DFT results

Q: What does DFT (PBEsol) give for In substituting for Bi in Ba3BiO in Pm-3m (1 in 8) (remark: doubtful)?
A: The substitution energy is 0.9 eV.